As3CoMgO12Ti (R3c) by r²SCAN+U → phonon mean free path at 50% cumulative lattice thermal conductivity at 300 K (BTE, r2SCAN+U) 31.6 nm, Γ_4ph/Γ_total of heat-carrying phonons at 300 K (r2SCAN+U, BTE) 16.8 %
Fe7Pt6 (R-3m), (10-11) surface plane by DFT (r2SCAN) → E_vac − EF 4.72 eV
Na2Co12Si7 (P-6) by DFT (r2SCAN) → formation energy per atom -0.19 eV atom⁻¹
In3Tm2 (P4/m), (210) surface plane by DFT (r2SCAN) → E_vac − EF 3.77 eV
AgSnON (Pmc21) by hybrid DFT (HSE06) → average volume per atom 18.6 Å³ per atom
hexagonal gallium monosulfide by AMSET without the carriers' screening of phonons (r²SCAN's bands fitted to HSE06's, with spin-orbit coupling) → POP share of the total electron scattering rate at 600 K (pure crystal) 89 %, thermoelectric power factor (PF) anisotropy ratio, best/worst axis, with electron doping optimised for the best axis (AMSET, T = 600 K) 1.4, (S²σ)_max along the best-performing axis (n-type, T = 600 K, AMSET) 26.2 μW/(cm K²), electrical conductivity at an electron concentration of 10¹⁹ cm⁻³ and 600 K (AMSET) 43 S/cm, μn from AMSET at 600 K and 10¹⁹ electrons/cm³ 27 cm²/(V s)
Ag4LaSi2 (Cmmm) by DFT (r2SCAN) → net magnetic moment μ 0.00 μ_B/atom
BiAlTeO6 (P-31c) by r²SCAN+rVV10 → bulk modulus B 159 GPa
Li4Ni3O16P4Sn (Pm) by r²SCAN+U (remark: without LO-TO splitting) → highest Γ-point phonon frequency 1124 cm⁻¹
Ti2BN (Cmcm), (101) surface by DFT (r2SCAN) → surface energy σ 2.15 J/m^2
AgGaTe3Zn (C2221) by DFT (r2SCAN) → net magnetic moment μ 0.00 μ_B/atom
Ba4Ir3O10 (Cmce) by DFT (r2SCAN) → bulk modulus B 108 GPa